* potassium metaplumbate (K$_{2}$PbO$_{3}$) (space group P6$_{3}$/mcm, no. 193), (11$\bar{2}$0) facet: DFT (r2SCAN) (remark: with the NH3 split) E$_{ads}$ (NH$_{3}$, metal/metalloid ion site) -1.13 eV
* N$_{8}$ScZr$_{6}$ (space group Fm$\bar{3}$m, no. 225): DFT (r2SCAN) heat of formation -1.90 eV per atom
* C$_{36}$FHf$_{6}$Nb$_{30}$ (space group P$\bar{4}$m2, no. 115), non-spin-polarized: DFT (r2SCAN) cell volume per atom 11.4 Å3/atom
* Ba$_{8}$Bi$_{7}$Ca$_{8}$La$_{8}$O$_{48}$Sb (space group C2/m, no. 12): r2SCANh cell volume per atom 15.2 Å3/atom
* trechmannite (AgAsS$_{2}$): HSE06 with spin-orbit coupling where it matters, averaged at 300 K, over all directions direction-averaged hole mass from HSE06 1.85 m_0
* CaGa$_{2}$I$_{6}$ (space group R3, no. 146): r2SCAN+rVV10 rigidity modulus 7 GPa, Young's modulus 17 GPa
* Ca2NiAl4Sn2 (space group I4/mmm), (001) surface: RPA, on RPBE's structures RPA adsorption energy of CO -0.17 eV
* Co$_{7}$Fe$_{9}$ (space group Pm$\bar{3}$m, no. 221): DFT (r2SCAN) volumetric mass density 8.30 g cm⁻³, energy relative to competing phases -5 meV/atom, atomization energy per atom 4.90 eV per atom, density of states at the Fermi level 0.21 per eV per atom
* C$_{6}$NbZr$_{5}$ (space group C2/m, no. 12), carbon self-interstitial: DFT (r2SCAN) total magnetic moment of the cell with one extra C atom relative to the pristine cell 0.00 μ_B
* HgGeSb2 (space group I-42d): HSE06+D3 computed VBM–CBM gap 0.00 eV
* Y2Hf2N3 (space group C2/m): r2SCAN+rVV10 heat of formation -1.74 eV per atom
* Nb$_{6}$O$_{21}$Sr$_{7}$ (space group R$\bar{3}$, no. 148): DFT (PBEsol) net magnetization 0.00 μ_B/atom